First-principles data

r2SCAN+D3(BJ) gives Hf2ZrSe4Te2 [P3m1] a lowest optical phonon at the zone centre (negative if imaginary) of 17.29 cm⁻¹.
HSE06 gives K4Be4AsP3 [Imm2] a lowest optical phonon at the zone centre (negative if imaginary) of 79.60 cm⁻¹.
PET-OMat-S (machine-learned potential) gives KRbLaYTe4 [P2/m] a lowest optical phonon at the zone centre (negative if imaginary) of 43.48 cm⁻¹.
PBEsol gives AlB3P2As2 [P3m1] a lowest optical phonon at the zone centre (negative if imaginary) of 63.49 cm⁻¹.